Computed values

formula	symmetry	case	theory	ΔEf of the defect at midgap under optimal growth conditions for its formation [eV]
beta-NaFeO2-type magnesium tin nitride	-	substitutional aluminum on the tin site	the study of a defect (r2SCAN+rVV10, against HSE06's band edges, with one trapped carrier's self-interaction removed)	1.42
trigonal BiSiBO₅	P3₁	substitutional strontium on the bismuth site	the study of a defect (r2SCAN, against HSE06's band edges, with one trapped carrier's self-interaction removed)	-0.11
trigonal Ca₅SnS₆ (calcium tin sulfide)	P3̄m1	interstitial hydrogen	the study of a defect (r2SCAN, against HSE06's band edges)	1.88
rhombohedral K₃Ca₁₂Bi₄Se₃Br₉	R32	substitutional sodium on the calcium site	the study of a defect (r2SCAN, against HSE06's band edges, with one trapped carrier's self-interaction removed)	-0.05